monoclinic HfO2, nearest-neighbor Sn_Hf–N_O pair, charge +2, spin 1/2, on the O site with 3 Hf at a mean 2.08 Å, about C1 symmetry, nucleus: Hf with 6 O at 2.05 to 2.23 Å and 1 N at 2.24 Å, 2.24 Å from the atom with the most spin by r²SCAN on HSE06 geometries (remark: the isotropic part lacks core polarization) → ¹⁷⁷Hf Fermi contact hyperfine interaction -17.9 MHz, axial part (A∥ − A_iso)/2 of the ¹⁷⁷Hf hyperfine tensor -0.89 MHz
c-Si, vanadium at an interstitial site neighboring Au on a lattice site, total magnetic moment 2 μB for q = +2 and 1 μB for q = +1 by DD-r²SCAN (remark: may be a broken-symmetry spin state; such barriers missed their lab check, and real ones can be far lower) → height of the crossing point above the initial-state minimum in the configuration coordinate diagram, hole capture at q = +1 0.00 eV, Marcus barrier height for hole trapping at the defect with charge +1 0.00 eV
Co (space group Fm-3m), Ru-O pair (Ru on Co's site and interstitial O), 108-site supercell, 2.03 Å apart, sharing 4 host neighbours, O beside 5 Co by RPBE on rescaled r²SCAN geometries (remark: not checked against measurements) → binding energy (positive for attraction) -0.195 eV
the reaction SiH3Cl* → SiH3* + Cl* on Ru/Si-terminated CsCl-type RuSi(110) precovered with 6.2 CO per nm², 0.97 nm² cell by harmonic transition-state theory on r²SCAN+rVV10//rev-vdW-DF2 (remark: the same calculation in rev-vdW-DF2 missed its lab check on clean surfaces' barriers; the surface itself rearranges) → log10 kb (s⁻¹ per site, unit coverages) at 300 °C 4.7
MoN (space group Pnma), Pt diffusing by the vacancy mechanism, on the Mo site, paired with a V_Mo, axes b < c < a, rich limits from the pure elements or spontaneous vacancy formation, competing phases ignored by RPBE on r²SCAN geometries (remark: the same calculation in r2SCAN missed its lab check; the perfect host can distort, which makes this less sure; a structure wasn't relaxed in its final electronic state; diffusion in real samples may be far faster) → Mo-rich activation energy for diffusion via equilibrium vacancies 2.55 eV, N-rich activation energy for diffusion via equilibrium vacancies 2.11 eV
adsorbate-free Pt (111) facet, Mo atom (bonded to 6 C) of intact adsorbed Mo(CO)6, areal coverage of 0.94 per square nanometer by PBEsol ΔSCF on r²SCAN+rVV10 geometries (remark: not checked against measurements; at best metastable, as a reacted form is lower; less sure for a transition metal in a compound) → vacuum-referenced Mo 3d5/2 binding-energy shift from Mo bonded to 6 C in gas-phase molybdenum hexacarbonyl (using the adsorbate-free surface's work function) -1.14 eV
monoclinic ZrO2, nearest-neighbor La_Zr–Ge_Zr pair, charge 0, spin 1/2, about C1 symmetry, nucleus: Zr with 7 O at 2.02 to 2.37 Å, 2.13 Å from the atom with the most spin by PBEsol on HSE06 geometries (remark: a lower, rearranged state exists; the isotropic part is numerically unsure by about 3 MHz; the isotropic part lacks core polarization) → isotropic hyperfine parameter a for zirconium-91 9.15 MHz
zinc blende Zn0.67Mg0.33O doped with Ce on 2.08% of cation sites, charge-compensated by cation vacancies on 2.08% of cation sites, stress-free, Zn30Mg16CeO48 SQS supercell, one configuration by DFT-LDA (remark: not checked against measurements) → total energy difference with respect to the wurtzite phase 26.6 meV per formula unit
amorphous indium gallium oxide with an atomic In:Ga ratio of 1:1, nearest metal to an H on metal at an O vacancy holding two H (charge +2) by LAK ΔSCF on r²SCAN geometries (remark: not checked against measurements; a learned potential made the glass; without the cell's charged background, about 0.2 eV higher per unit of positive charge; some sites aren't minima in HSE06) → mean shift in Ga 2p core-electron binding energy (ΔCEBE) across 7 sites where the atom is gallium, measured from that element's average in the defect-free film 0.33 eV, minimum Ga 2p core-level binding-energy shift over 7 Ga sites (relative to the Ga mean in the defect-free film) 0.11 eV, highest Ga 2p core-level shift among 7 Ga sites, relative to the mean Ga 2p binding energy of the defect-free film 0.77 eV
an O vacancy with added NH near the interface of amorphous HfO2 on amorphous In2O3, 1.3 Å into the amorphous In2O3 from interface 1 by r²SCAN (remark: one site in one model; a nearby site is lower; a lower state of another sort isn't counted; a lower structure may be missing; the passivant doesn't stay bonded at the defect; the defect moves or rebonds away from this site; includes a wider rearrangement of the stack; an unsure charge correction; its depth differs with its charge; not checked against measurements) → binding energy of NH relative to the isolated radical (Fermi energy at the a-In2O3 valence-band maximum, positive if favourable) 6.58 eV, E_bind relative to a free NH radical (EF = EV + Eg/2 in amorphous In2O3, positive if exothermic) 4.33 eV
reaction NiCp(NO)(g) + 2 SiH3N(CH3)2(g) → NiSi2(s) + 3/5 CpH(g) + C2H2(g) + 3 HCN(g) + CO(g) + 36/5 H2(g) by ωB97M(2) with measured sublimation enthalpies and rev-vdW-DF2's formation energy of the solid (remark: the same calculation in ωB97M-V missed its lab check) → ΔH(298 K) of reaction 5.01 eV
F⁻-mediated splitting of SiH2(GeH3)-GeH3 (SiGe model cluster) at its Si–Ge bond under aqueous conditions, 1 M etchant, 4 more waters treated explicitly, associative channel by ωB97M-V/SMD//B3LYP-D4 (remark: this method missed its lab check) → Gibbs free energy of association of the separated reactants into the reactant complex at 25 °C 26.0 kJ/mol, ΔG_TS1 relative to the sum of the isolated reactants (Si–F bond making, T = 25 °C) 52.4 kJ/mol, Gibbs energy change from the separated reactants to the first intermediate (adduct) at 25 °C 44.2 kJ/mol, free energy of intermediate 2, with the bond cleaved and a new group on the centre, relative to the isolated reactants at 25 °C 60.7 kJ/mol, ΔG(INT3) vs. separated reactants (bond broken, new group on the center, 25 °C) 63.5 kJ/mol, ΔG(TS4) vs. separated reactants (H transfer, 25 °C) 78.1 kJ/mol
initially bare Al(111), then modified (added Cl: 7.3 per nm²), recoil ejection of AlCl2 from the surface, kick along the outward normal to the group AlCl2 as a whole, which has 2 Al-Cl bonds to the surface and whose Al lies 2.07 Å below the highest atom, 0.83 nm² cell at 0 K by r²SCAN+rVV10 on r²SCAN geometries (remark: the same calculation in r2SCAN missed its lab check on differences between elements' cohesive energies) → neutral AlCl2 removal energy at frozen geometry 4.44 eV
bare (111) surface of cubic bixbyite Y2O3, surface Y atom (bonded to 5 O, and to 2 F of the adsorbate; 0.8 Å below the adsorbate-free surface's top heavy atom) beside reacted MoF6 (split into F5Mo (on O and Y) and F (on Y)), areal coverage of 0.52 per square nanometer by r²SCAN on r²SCAN+rVV10 geometries (remark: other products may be lower) → ground-state q_Bader(Y) 2.23 e, Bader charge on Y in the core-hole state, including the charge of the hole 2.56 e
monoclinic Ga2O3, nearest-neighbor Zn_Ga–Ti_Ga pair, charge +1, spin 1/2, on the Ga site with 4 O at a mean 1.84 Å and the Ga site with 6 O at a mean 2.00 Å, about C1 symmetry, nucleus: Ga with 4 O at 1.82 to 1.87 Å, 3.24 Å from the atom with the most spin by DD-PBE0 on HSE06 geometries → Voronoi spin population of the atom -0.003 electrons
Al(CH3)3 on the (211) surface of rhodium precovered with 5.6 aluminum atoms per nm², periodic surface cell of 1.07 square nanometres by rev-vdW-DF2 (remark: a pose with a barely broken bond is lower; an adsorbed state may be short-lived; it may split as it lands) → smallest bond length between Al of the adsorbate and Rh of the surface 2.45 angstrom, shortest Al-Al bond length at the adsorbate/surface interface 2.76 angstrom, smallest bond length between C of the adsorbate and Rh of the surface 2.26 angstrom, r_max(Al–C), adsorbate-internal bonds 2.13 angstrom
OH-terminated α-cristobalite SiO2(101) with 4.9 OH nm⁻² as single silanols, reaction In-O-H* + SiH3(NiPr2) → In-O-SiH3* + HNiPr2 (next cycle's ligand exchange; following O-H* + InMe3 → O-InMe2* + CH4 and then O-InMe2* + H2O → O-InMe(OH)* + CH4 and then O-InMe(OH)* + H2O → O-In(OH)2* + CH4; the grafted In is bonded to one O and one OH of the surface), computational cell spanning 1.63 nm^2 by r²SCAN+rVV10 (remark: not checked against measurements; other bonds change too; the starting surface has a lower form) → ΔE_rxn (separated reactants → separated products) -0.69 eV, net energy change for adsorption plus surface reaction, starting from separated reactants and excluding product desorption -2.11 eV, E_des of the gas-phase product 1.42 eV
C (space group Fd-3m), nearest-neighbor S_C–S_C pair, lowest formation energy configuration for each q by DD-r²SCAN → P_min (q = +2, EF at VBM), lowest principal value of the elastic dipole tensor Pij (P > 0 for expansion) 48.0 eV, second-largest principal value of the elastic dipole tensor Pij at q = +2 with the Fermi level at the valence band edge (positive sign for expansion) 48.0 eV, highest principal component of the elastic dipole tensor, P_max (charge state +2, Fermi level at the valence band maximum, positive for expansion of the host) 58.5 eV
amorphous In-Ga oxide (In:Ga = 1:2), O atom (bonded to 2 In and 2 Ga; 3.81 Å from the defect) at interstitial H (charge -1; as a hydroxyl; nearest metals Ga at 2.4 Å, In at 2.8 Å, Ga at 2.9 Å, Ga at 3.1 Å and Ga at 3.4 Å) by r²SCAN (remark: not checked against measurements; a learned potential made the glass; metals trap two of the electrons, and in HSE06 such forms are almost never as stable as charge +1; without the cell's charged background, about 0.2 eV higher per unit of positive charge; with the core hole its sign may differ) → O 1s binding energy shift in the initial-state approximation, relative to the O mean in the pristine film 0.22 eV, initial-state chemical shift of the O 1s XPS binding energy from the same atom's defect-free value 0.04 eV
Si(001)-2×1 surface terminated by a top layer of Ge, otherwise free of adsorbates, reaction SnH2* → SnH* + H* (decomposition of an adsorbed fragment; the group's H moves to a surface Ge atom that is two bonds from its site) bridging the two atoms of one dimer (Ge and Ge), computational cell spanning 2.36 nm^2 by r²SCAN+rVV10 (remark: this method missed its lab check on barriers) → reaction barrier 0.50 eV, energy barrier in the reverse direction 0.99 eV
luzonite Ga3AlAs4 (space group P-43m), Sn on Al's site, an ordered alloy by DD-RSH-CAM (remark: this method missed its lab check) → maximum stable charge state, q_max 1 e, lowest stable charge state q 0.00 e
aqueous [FeI2(H2O)4]⁺, octahedral, sextet by ωB97M-V/SMD//B3LYP-D4 with no outer waters → net atomic charge of iron from intrinsic atomic orbitals 1.66 e, IAO charge per coordinated I (avg.) -0.55 e, mean net charge per inner-sphere water molecule in the intrinsic atomic orbital basis 0.11 e, intrinsic atomic orbital (IAO) charge of the most positive hydrogen 0.448 e, spin population at the Fe center 4.18
Ge(100)-(2×1):H,OH with one of each on every dimer and all OH along the same edge of the row, O atom (in HO4Ru; bonded to Ru) of reacted RuO4 (turned into HO4Ru (with H from the slab, on Ge)), areal coverage of 0.78 per square nanometer by PBEsol ΔSCF on r²SCAN+rVV10 geometries (remark: not checked against measurements; other products may be lower; less sure, as electrons probably drifted into a level that the hole pulls down) → chemical shift ΔEb of the oxygen 1s binding energy relative to oxygen bonded to ruthenium in RuO4 vapour -4.00 eV
single Rh adatom on a pseudomorphic Rh bilayer on the Cu(111) surface by GGA-PBEsol (remark: not checked against measurements; a lower route may have been missed; the adatom is partly embedded, or the surface buckles under it; the added element's arrangement is assumed) → Ea (exchange mechanism, adatom with surface atom) 0.897 eV